We ran HSE06 on a (11-20)-oriented film of WTa2ZrC4 (about 8 Å thick) and found that its work function is 3.81 eV.

We ran r2SCAN on Mn2LaBSi2 (space group P4/mmm) (remark: doubtful: the cells may be in different spin or electronic states, so their differences needn't come from the stated change) and found that its density of states within about 0.4 eV of the Fermi level is 0.417 states/eV per atom, its spin polarisation near the Fermi level is 7.21 % and its largest spin moment on one atom is 1.091 μB.

When BiY2SbO6 (space group R3) is calculated with rMGGAC, the calculated band gap is 3.84 eV.

When a neutral vanadium-site vacancy in V2NiF12 (space group P-1) (45-atom cell, from the pure elements) is calculated with r²SCAN+rVV10 (remark: doubtful: the run may have ended in a false, metastable or unconverged electronic or spin state), the formation energy is 19.19 eV.